Calculated properties

## MgCdS₂ (space group P-4m2)
r2SCAN meta-GGA results
optical dielectric constant: 4.53
phonon contribution to the static permittivity: 3.00
RI: 2.13
birefringence magnitude: 0.014
sub-gap reflectivity R: 0.130
electronic polarizability volume: 12.4 Å³ per formula unit

## CuAlBr₄ (space group P-42c)
HSE06 hybrid DFT results
optical dielectric constant: 3.37
RI: 1.84
birefringence magnitude: 0.036
sub-gap reflectivity R: 0.087
electronic polarizability volume: 17.6 Å³ per formula unit

## Au₃VSe₄ (space group P-43m)
r²SCAN and r²SCAN+rVV10 results
optical dielectric constant: 9.24
phonon contribution to the static permittivity: 1.05
RI: 3.04
birefringence magnitude: 0.000
sub-gap reflectivity R: 0.255
electronic polarizability volume: 36.9 Å³ per formula unit

## half-Heusler TaFeSb
r2SCAN meta-GGA results
optical dielectric constant: 19.4
phonon contribution to the static permittivity: 14.8
RI: 4.40
birefringence magnitude: 0.000
sub-gap reflectivity R: 0.397
electronic polarizability volume: 10.6 Å³ per formula unit